Calculations on Mg_i⁰ in cubic MgIn7 [Fm-3m, No. 225] (32-atom cell) with DFT-PBEsol (remark: doubtful) yield a mean density of states in a window of roughly ±0.4 eV centred on EF of 0.468 states/eV per atom.
Calculations on N_C in hexagonal Ti3PtC2 [P6_3/mmc, No. 194] (1 in 16) with TM (remark: doubtful: it includes the strain energy of another functional's geometry) yield a substitutional energy of -1.97 eV.